## tetragonal Al4ZnNi2Ti (No. 139), substitutional Nb on the Ti site (Nb_Ti), 1 in 4
optB88-vdW results
density of electronic states g(E) within roughly 0.4 eV on either side of the Fermi level: 0.390 states/eV per atom

## ScRuPtSn (I-4m2)
PBEsol results
bulk elastic modulus: 181 GPa